5-layer stack of H-MoTe2 in AbA BcB CaC AbA CaC stacking, site letters run upward through the stack, cations lowercase and anions uppercase by rev-vdW-DF2 (remark: not checked against measurements) → cell parameter a (kept at the isolated-layer value) 3.523 Å, ΔV (top vacuum − bottom vacuum) -117.4 mV, out-of-plane 2D polarisation (positive upwards) -1.039 pC/m
gaseous Ru(allyl)I(CO)3, name: (allyl)tricarbonyliodoruthenium by G0W0@ωB97X-D3(BJ)//ωB97X-D3(BJ) (remark: not checked against measurements) → binding energy of occupied level 13, counted from the highest, with levels of like energy grouped 19.1 eV, binding energy of occupied level 14, counted from the highest, with levels of like energy grouped 19.3 eV, binding energy of occupied level 15, counted from the highest, with levels of like energy grouped 19.5 eV, binding energy of occupied level 16, counted from the highest, with levels of like energy grouped 19.9 eV, binding energy of occupied level 17, counted from the highest, with levels of like energy grouped 22.4 eV, binding energy of occupied level 18, counted from the highest, with levels of like energy grouped 25.9 eV
amorphous In-Ga oxide (In:Ga = 2:1), O atom (neighbours In at 2.05 Å (which has 6 O), In at 2.08 Å (6 O), In at 2.10 Å (6 O)), defect-free, quenched sample 2, 1 eV broadening, energy scale calibrated to ZnO's measured peak by LAK with a full core hole on r2SCAN geometries (remark: not checked against measurements; a learned potential made the glass) → peak absorption cross section at the oxygen K edge (1st peak out of 4) 0.77 Mb, cross section at the 2nd of 4 maxima in the O K-edge NEXAFS 0.75 Mb, O K-edge XANES intensity at the top of peak 3 of 4 (as a cross section) 0.74 Mb, photoabsorption cross-section σ at O K-edge peak 4 of 4 0.34 Mb
low-density amorphous InGaZnO4 (5.53 g/cm³), O atom (bonded to 1 In and 2 Ga; 3.33 Å from the defect) at an O vacancy with one H 2.7 Å away (charge -1; as H on metal; the missing O was bonded to 2 In and 1 Zn; the metals nearest to the vacant site are Zn at 1.7 Å, In at 1.7 Å, In at 2.3 Å, Zn at 3.2 Å and In at 3.3 Å) by HSE06 on r2SCAN geometries (remark: such values missed their lab check; a learned potential made the glass; metals trap two of the electrons, and in HSE06 such forms are almost never as stable as charge +1) → nuclear quadrupole coupling constant C_Q of ¹⁷O 5.75 MHz